Calculated properties

| Crystal | Space group | System | measured | Theory | Remark | Result |
|---|---|---|---|---|---|---|
| Ga3NAs2 | P3m1 | - | - | PBEsol+SOC | - | density of states within about 0.2 eV of the Fermi level 0.093 states/eV per atom |
| CuAuSn | I4/mmm | under biaxial strain of +1.5% in the (001) plane | - | DFT-r2SCAN | - | density of states within about 0.2 eV of the Fermi level 0.293 states/eV per atom; mean in-plane stress, positive in tension 1.357 GPa |
| LaIrNi | P-6m2 | - | - | DFT-PBEsol | doubtful: the average over energy may be far from the value at the Fermi level itself, and can even change the other way | density of states within about 0.2 eV of the Fermi level 0.517 states/eV per atom |
| ZrWV2 | Fm-3m | - | - | rSCAN | - | density of states within about 0.2 eV of the Fermi level 1.566 states/eV per atom; mean Fermi velocity 3.870 10⁵ m/s |
| RuNiAgAl2 | I4mm | +2.25% biaxial strain in the (001) plane, other dimensions held | - | optB86b-vdW | - | density of states within about 0.2 eV of the Fermi level 0.423 states/eV per atom; energy relative to the unstrained cell 14.66 meV/atom; mean in-plane stress, positive in tension 7.316 GPa |
| CaCd2Ag2 | I4/mmm | at the lattice parameters of CaAu2Ag2 | - | HSEsol+SOC | - | density of states within about 0.2 eV of the Fermi level 0.394 states/eV per atom |
| WRu2Cu | Fm-3m | - | - | PBEsol+SOC | - | density of states within about 0.2 eV of the Fermi level 1.089 states/eV per atom |
| Sc3Ru2Ga | P4/mmm | - | - | HISS | - | density of states within about 0.2 eV of the Fermi level 0.349 states/eV per atom |
| CrB4 (chromium tetraboride) | Immm | under biaxial strain of +0.8% in the (001) plane | - | DFT-r2SCAN | - | density of states within about 0.2 eV of the Fermi level 0.112 states/eV per atom; energy relative to the unstrained cell 1.926 meV/atom; mean in-plane stress, positive in tension 5.074 GPa |
| BaAgCuAs2 | I-4m2 | at the lattice parameters of BaMgCuAs2 | - | DFT-PBEsol | - | density of states within about 0.2 eV of the Fermi level 0.502 states/eV per atom; Drude plasma energy (mean over directions) 4.304 eV; Drude plasma energy (in the basal plane) 4.507 eV; Drude plasma energy (along c) 3.867 eV; resistivity times mean free path, ρλ (mean over directions) 15.07 10⁻¹⁶ Ω m²; resistivity times mean free path, ρλ (in the basal plane) 13.86 10⁻¹⁶ Ω m² |
| Ba2CoSi | R3m | - | - | r2SCAN+rVV10 | - | density of states within about 0.2 eV of the Fermi level 1.107 states/eV per atom; mean Fermi velocity 2.324 10⁵ m/s |
| ScGeSbTe4 | R3m | under biaxial strain of +1.5% in the (0001) plane | - | TM | - | density of states within about 0.2 eV of the Fermi level 0.099 states/eV per atom |
| Y2ScNiCu2Al3 | Amm2 | - | - | HSE12s | - | density of states within about 0.2 eV of the Fermi level 0.590 states/eV per atom |
| AgZr3 | I4/mmm | at the lattice parameters of MgZr3 | - | MS-B86bl | - | density of states within about 0.2 eV of the Fermi level 1.288 states/eV per atom; mean Fermi velocity 2.486 10⁵ m/s |
| NiGe (nickel germanide) | P213 | - | - | LDA (VWN) | doubtful: the average over energy may be far from the value at the Fermi level itself, and can even change the other way | density of states within about 0.2 eV of the Fermi level 0.426 states/eV per atom |
| SrZn2GaSi | I4mm | uniaxially strained by +2.4% along [100] | - | optB86b-vdW | - | density of states within about 0.2 eV of the Fermi level 0.262 states/eV per atom |
| NbW2S4Te2 | Cm | at a pressure of 3 GPa | - | r2SCAN+rVV10 | - | density of states within about 0.2 eV of the Fermi level 0.375 states/eV per atom |
| SbRh3 | Pm-3m | biaxially strained by +2.4% in the (001) plane, cell otherwise fixed | - | PBEsol+SOC | - | density of states within about 0.2 eV of the Fermi level 0.651 states/eV per atom; mean Fermi velocity 2.979 10⁵ m/s; energy relative to the unstrained cell 25.62 meV/atom; mean in-plane stress, positive in tension 10.85 GPa |
| Fe2Pt3 | I4/mmm | at the lattice parameters of Fe2Ni3 | - | DFT-PBEsol | - | density of states within about 0.2 eV of the Fermi level 1.320 states/eV per atom; spin polarisation near the Fermi level 25.65 %; largest spin moment on one atom 1.291 μB |
| Heusler MnPd2In | - | at a pressure of 10 GPa | MnPd2In (cubic, Fm-3m) at ambient pressure: ordered moment = 4.3 μB (for Mn, 4.2 K) | TPSS | - | density of states within about 0.2 eV of the Fermi level 0.455 states/eV per atom; mean Fermi velocity 7.128 10⁵ m/s; spin polarisation near the Fermi level -22.15 %; largest spin moment on one atom 3.819 μB |
| MoRu5Si4 | P4/mmm | - | - | BEEF-vdW | doubtful | density of states within about 0.2 eV of the Fermi level 0.280 states/eV per atom |
| ZrTi3O2S2 | P3m1 | on the lattice of ZrTi3C2S2 | - | DFT-HSE06 | - | density of states within about 0.2 eV of the Fermi level 0.515 states/eV per atom |
| RhAl5 | P-62m | - | - | DFT (LDA) | - | density of states within about 0.2 eV of the Fermi level 0.547 states/eV per atom |
| In2SbSe | P4/mmm | at the lattice parameters of In2SbTe | - | DFT-PBEsol | - | density of states within about 0.2 eV of the Fermi level 0.381 states/eV per atom; mean Fermi velocity 8.898 10⁵ m/s |